Ba4Ta2O9 (P63/m), +1.2% uniaxial strain along [1-100]; r²SCAN; εs 17.4
tetragonal lanthanum fluoride sulfide (LaSF) (P4/nmm, No. 129), (001)-plane biaxial strain: +1%, cell clamped out of plane; GGA-PBEsol; εs 18.5
Na2Ba2UO2S4 (P-1), +1.5% biaxial strain in the (001) plane; r²SCAN; εs 12.1
NaNCO (R3m), -1.2% biaxial strain in the (0001) plane; GGA-PBEsol; εs 4.3
monoclinic ScInAl2O6 (Cm, No. 8); GGA-PBEsol; εs 20.0
beta-beryllia, +1% isotropic strain within the (001) plane; GGA-PBEsol; εs 7.0; vs expt.: unstrained BeO (P63mc): static permittivity 6.8 (ceramic)
KLiTlP (R3m); GGA-PBEsol (remark: doubtful); εs 15.5
monoclinic CuAgSbO3 (Pc, No. 7); r²SCAN; εs 15.0
tetragonal AgCdSbS4 (I-4, No. 82); GGA-PBEsol (remark: doubtful); εs 10.2
hexagonal LiO (P63/mmc); GGA-PBEsol; εs 9.0
monoclinic Li6H2ClF3 (Cm, No. 8); GGA-PBEsol; εs 15.6
CuAu-ordered Ga2PAs (P-4m2), -2% biaxial strain in the (001) plane; GGA-PBEsol (remark: doubtful: the k-mesh, or the interpolation on it, may be too coarse); εs 13.9
YZrTaO6 (P-31c); GGA-PBEsol; εs 25.5
monoclinic YCuGeS3 (P2_1/m, No. 11); GGA-PBEsol (remark: doubtful); εs 20.2
MgInAlTe4 (I-4); GGA-PBEsol; εs 11.2
monoclinic SrN6 (P2_1/m, No. 11); GGA-PBEsol; εs 7.6; vs expt.: SrN6 (Fddd): static permittivity 8.3